Computed values

At the r2SCAN with half a core hole level, an O atom (neighbours Ga at 1.89 Å (which has 6 O), In at 2.11 Å (5 O), In at 2.26 Å (4 O); 2.88 Å from the defect) at an O vacancy (charge 0; the missing O was bonded to 2 In and 1 Ga; nearest metals Ga at 1.7 Å, In at 1.9 Å, In at 2.7 Å, In at 3.5 Å and In at 3.6 Å) in amorphous InGaZnO4 (1 eV broadening, energy scale calibrated to ZnO's measured peak) (remark: not checked against measurements; a learned potential made the glass) shows a peak cross-section of the O K-edge absorption (1st of 4 peaks) of 0.51 Mb, a peak cross-section of the O K-edge absorption (2nd of 4 peaks) of 1.14 Mb, a peak cross-section of the O K-edge absorption (3rd of 4 peaks) of 0.87 Mb and a peak cross-section of the O K-edge absorption (4th of 4 peaks) of 0.87 Mb.